SmTlGeBr6 (P312)
functional: r²SCAN+rVV10
in-plane (ab) electron effective mass: 1.5 m_0
effective electron mass in the c direction: 0.94 m_0

Na2LaPuO6 (P21/c)
functional: r²SCAN
electron effective mass in a direction tilted 6 degrees from the perpendicular to the ab plane: 12 m_0
electron effective mass along b: 13 m_0
me* (6° from [100]): 16 m_0

Sc2YLi3Te6 (C2/m)
functional: r²SCAN+rVV10
electron effective mass along b: 0.46 m_0
me* (4° from [100]): 0.48 m_0
electron effective mass in a direction tilted 4 degrees from the perpendicular to the ab plane: 0.70 m_0

H5BNCl (Cmc2_1)
functional: r²SCAN+rVV10
electron effective mass along a: 0.78 m_0
effective electron mass in the c direction: 0.94 m_0
electron effective mass along b: 2.6 m_0

TiLi2OS2 (P2_1/c)
functional: r²SCAN
electron effective mass in a direction tilted 12 degrees from the perpendicular to the ab plane: 2.1 m_0
me* (12° from [100]): 3.0 m_0
electron effective mass along b: 12 m_0

ZnSr2As2 (Cmc2_1)
functional: r²SCAN+rVV10
effective electron mass in the c direction: 0.15 m_0
electron effective mass along b: 0.17 m_0
electron effective mass along a: 0.19 m_0

RuCs4O4 (C2/m)
functional: r²SCAN+rVV10
me* (7° from [100]): 7.7 m_0
electron effective mass along b: 13 m_0
electron effective mass in a direction tilted 7 degrees from the perpendicular to the ab plane: 32 m_0

BaGdAgS3 (Cmcm)
functional: r²SCAN+rVV10
electron effective mass along a: 0.53 m_0
electron effective mass along b: 1.0 m_0
effective electron mass in the c direction: 1.2 m_0